First-principles data

Formula  Symmetry  Functional  Remark  ΔEf [eV per atom]
GeSi4C  Cm, no. 8  DFT-PBEsol  -  0.2
InPtAgGa  F-43m, no. 216  MACE-MPA-0 (machine-learned potential)  -  -0.1
K2TaAsO6  Fm-3m, no. 225  DFT (LDA)  doubtful: it includes the strain energy of another functional's geometry  -2.5
A15 Cr3Ge  -  DFT-PBEsol  -  -0.2
Sr2TiPbO6  P4/mmm  DFT (LDA)  -  -2.9
Hg4SSe2Te  Cm  DFT-PBE  doubtful: it includes the strain energy of another functional's geometry  -0.1
Zr10AlIn6Sn  P-31m, no. 162  AM05  doubtful: it includes the strain energy of another functional's geometry  -0.4
TiTaNb2Ir8  R3m, no. 160  DFT (LDA)  doubtful: it includes the strain energy of another functional's geometry  -0.2
Ta6Co7  R-3m, no. 166  DFT-PBEsol  -  -0.3
WPtGe  P-62m, no. 189  DFT (LDA)  doubtful: it includes the strain energy of another functional's geometry  0.1
Ga2AlBAs4  Pmm2  r2SCAN+D4  doubtful: it includes the strain energy of another functional's geometry  0.2
ZrSiCSn  P3m1, no. 156  DFT-PBEsol  -  0.6
Ga2AlSb3  Cm  DFT-PBEsol  -  -0.1
ZnLiAl  P4mm, no. 99  DFT-PBE  -  0.0
ordered Nb0.5Ta0.5Mo  Fm-3m, no. 225  DFT-r2SCAN  doubtful: it includes the strain energy of another functional's geometry  -0.2
InGaO3  R3c, no. 161  RPBE  doubtful: it includes the strain energy of another functional's geometry  -1.5